DFT results

When orpiment (arsenic trisulfide) (uniaxial strain ε = -1.2% along [001]) is calculated with r2SCAN+D3(BJ), the reciprocal of the direction-averaged inverse hole effective mass is 1.159 m₀, the E(ε) − E(0) is 0.946 meV/atom and the stress along the uniaxial loading direction (positive for tension) is -1.063 GPa.
When CsRbMg2SbP (P-3m1) is calculated with DFT-r2SCAN, the me* is 0.20 m₀.
We ran SCAN+rVV10 on ZrLaP2 (R-3m) and found that its mean density of states in a window of roughly ±0.2 eV centred on EF is 0.386 states/eV per atom and its mean carrier speed at the Fermi energy is 6.186 10⁵ m/s.
We ran DFT (LDA) on lithium peroxide (P63/mmc) (initial structure: wurtzite) and found that its cell volume per atom is 9.2 Å³ per atom.
We ran DFT-r2SCAN on Zr8OsRu (P-1) (+1.6% uniaxial strain along [001]) and found that its longest Os–X distance (X = first-shell neighbor) is 2.835 Å and its mean lateral strain ε_lat is -0.464 %.
We ran SevenNet-0 (machine-learned potential) on Al5Sr4Si (Amm2) and found that its frequency of the lowest Γ-point optical mode (negative values denote imaginary frequencies) is 41.40 cm-1.
We ran PBEsol+D3(BJ) on CH4N2Se (P4/nmm) (at 2 GPa) and found that its me* is 0.77 m₀.
We ran DFT-HSE06 on SnNiPd2 (P4/mmm) and found that its stiffness matrix element C33 is 243.3 GPa, its stiffness matrix element C44 is 73.72 GPa, its Poisson's ratio (Voigt–Reuss–Hill average) is 0.325, its aggregate compressional wave velocity VP is 4.862 km/s, its polycrystalline transverse sound velocity is 2.474 km/s and its Debye temperature from elastic wave velocities is 335.5 K.
When Co8Pt (I4/mmm) is calculated with GAM (remark: doubtful: it includes the strain energy of another functional's geometry), the formation energy per atom is -0.01 eV per atom.
We ran DFT-r2SCAN on K4Cu2AsSb (Amm2) (remark: doubtful) and found that its reciprocal of the direction-averaged inverse hole effective mass is 1.647 m₀.
We ran optB88-vdW on Cd2Au3PdCa2 (P3m1) and found that its mean density of states in a window of roughly ±0.2 eV centred on EF is 0.370 states/eV per atom.
We ran DFT-HSE06 on ordered TiSe0.25Te1.75 (P3m1) (remark: doubtful: the gap is so narrow that the bands may be crossed or inverted) and found that its calculated energy band gap is 0.12 eV.